Calculated properties

At the HSE06 level, Ga4SbP3 (P63mc) shows an E_mix (ref. GaP and GaSb, both P63mc) of 43.96 meV/atom.